Computed values

When the Sb_Si-V_Si associate in diamond cubic elemental silicon (Fd-3m, cubic) (charge -2, spin 1/2, about D3d symmetry, nucleus: Si with 3 Si at 2.34 to 2.39 Å and 1 Sb at 2.82 Å, with the most spin, mean of 6 alike) is calculated with HSE06 (remark: probably depends on the cell's size; sensitive to the k-mesh; rough, as it's sensitive to the k-mesh; the isotropic part lacks core polarization), the principal ²⁹Si hyperfine value (smallest in size) is -41.9 MHz, the principal ²⁹Si hyperfine value (middle in size) is -43.2 MHz and the principal ²⁹Si hyperfine value (largest in size) is -62.3 MHz. We ran HSE06 on N on C's site next to interstitial O in 4H-SiC (P63mc) (4H polytype, charge 0, spin 1/2, on the quasi-cubic site of C, about Cs symmetry, nucleus: Si with 1 N at 1.81 Å and 3 C at 1.87 Å, 2.73 Å from the atom with the most spin) (remark: this charge is never the stable one; rough, as it's sensitive to the k-mesh; the isotropic part lacks core polarization) and found that its principal ²⁹Si hyperfine value (smallest in size) is -6.06 MHz, its principal ²⁹Si hyperfine value (middle in size) is -6.77 MHz and its principal ²⁹Si hyperfine value (largest in size) is -15.5 MHz.